DFT results

- bulk GaAs (F-43m) in which S substitutes for 6.25% of the As (N_S = 1.4×10²¹ cm⁻³), periodic dopants in the neutral charge state, lattice vectors of the r2SCAN-relaxed undoped host, spin-orbit effects omitted: HSE06 on r2SCAN geometries (remark: this method missed its lab check) calculated change in E_g with doping (host-like valence edge to host-like conduction edge) -0.130 eV
- heavily doped SiGe (F-43m) with 0.926% substitution of Ge by Ga ([Ga] = 2.2×10²⁰ cm⁻³), atomically ordered alloy, neutral dopants on a regular lattice, r2SCAN cell of the dopant-free crystal, SOC off: LAK on r2SCAN geometries (remark: the same calculation in HSE06 missed its lab check) calculated change in E_g with doping (host-like valence edge to host-like conduction edge) -0.026 eV
- 2H-stacked WS2 (P63/mmc) in which phosphorus substitutes for 1% of the sulfur atoms (impurity density 3.7×10²⁰ cm⁻³), layered bulk, neutral dopants in a periodic supercell, undoped r2SCAN+rVV10 lattice parameters, without SOC: LAK on r2SCAN+rVV10 geometries (remark: the same calculation in HSE06 missed its lab check) calculated change in E_g with doping (host-like valence edge to host-like conduction edge) -0.040 eV
- Si3Ge (P-4m2) with Te on 4.17% of the Si sites (1.5×10²¹ cm⁻³), ordered alloy, periodic array of neutral dopants, site beside 2 Si and 2 Ge, at the undoped r2SCAN lattice, site symmetry mm2, no spin-orbit coupling: TASK on r2SCAN geometries (remark: the same calculation in HSE06 missed its lab check; another form is close in energy, and other methods may prefer it) calculated change in E_g with doping (host-like valence edge to host-like conduction edge) 0.029 eV
- heavily doped SiGe (F-43m) with 0.926% substitution of Ge by Sn ([Sn] = 2.2×10²⁰ cm⁻³), atomically ordered alloy, neutral dopants on a regular lattice, r2SCAN cell of the dopant-free crystal, SOC off: TASK on r2SCAN geometries (remark: the same calculation in HSE06 missed its lab check) calculated change in E_g with doping (host-like valence edge to host-like conduction edge) -0.007 eV
- Si3Ge (P-4m2) with Al on 0.694% of the Si sites (2.5×10²⁰ cm⁻³), ordered alloy, periodic array of neutral dopants, site beside 2 Si and 2 Ge, at the undoped r2SCAN lattice, site symmetry mm2, no spin-orbit coupling: TASK on r2SCAN geometries (remark: the same calculation in HSE06 missed its lab check; another form is close in energy, and other methods may prefer it) calculated change in E_g with doping (host-like valence edge to host-like conduction edge) -0.039 eV
- As-doped 4H-SiC (P6₃mc, 3.0×10²¹ cm⁻³, 6.25% of Si sites substituted), periodically repeated neutral dopants, k site coordinated by 4 C, r2SCAN lattice constants of the pristine host, site symmetry 3m, no SOC: TASK on r2SCAN geometries (remark: the same calculation in HSE06 missed its lab check; another form is close in energy, and other methods may prefer it) calculated change in E_g with doping (host-like valence edge to host-like conduction edge) -0.102 eV
- 2H-MoSe2 (P63/mmc) with Ta on 2% of the Mo sites (3.2×10²⁰ cm⁻³), bulk layered crystal, periodic array of neutral dopants, at the undoped r2SCAN+rVV10 lattice, no spin-orbit coupling: TASK on r2SCAN+rVV10 geometries (remark: the same calculation in HSE06 missed its lab check) calculated change in E_g with doping (host-like valence edge to host-like conduction edge) -0.028 eV
- heavily silicon-doped GaN (P63mc, 2.78% of the gallium replaced, 1.2×10²¹ dopant atoms/cm³), periodic dopants in the neutral charge state, lattice vectors of the r2SCAN-relaxed undoped host, spin-orbit effects omitted: HSE06 on r2SCAN geometries (remark: this method missed its lab check) calculated change in E_g with doping (host-like valence edge to host-like conduction edge) -0.127 eV
- heavily doped SiGe (F-43m) with 3.12% substitution of Ge by C ([C] = 7.3×10²⁰ cm⁻³), atomically ordered alloy, neutral dopants on a regular lattice, r2SCAN cell of the dopant-free crystal, SOC off: HSE06 on r2SCAN geometries (remark: this method missed its lab check; other states lie between the host-like edges) calculated change in E_g with doping (host-like valence edge to host-like conduction edge) -0.024 eV
- In2O3 (Ia-3) doped with lanthanum to 9.5×10²⁰ cm⁻³ (3.12% of the indium sites), neutral dopant in a periodic supercell, site coordinated by 6 O, undoped r2SCAN lattice parameters, site symmetry 2, without SOC: TASK on r2SCAN geometries (remark: the same calculation in HSE06 missed its lab check; another form is close in energy, and other methods may prefer it) calculated change in E_g with doping (host-like valence edge to host-like conduction edge) 0.131 eV
- P6₃mc phase of ZnO with 2.08% of its zinc atoms replaced by hafnium (8.8×10²⁰ cm⁻³), periodic dopants in the neutral charge state, lattice vectors of the r2SCAN-relaxed undoped host, spin-orbit effects omitted: TASK on r2SCAN geometries (remark: the same calculation in HSE06 missed its lab check) calculated change in E_g with doping (host-like valence edge to host-like conduction edge) -0.095 eV